Computed values

| compound | symmetry | case | functional | density of states within about 0.4 eV of the Fermi level [states/eV per atom] |
|---|---|---|---|---|
| ScRhPt2 | P4/mmm | - | DFT-PBEsol | 0.775 |
| ScRhIn5 | P4/mmm | neutral Rh vacancy, 28-atom cell | DFT-r2SCAN | 0.371 |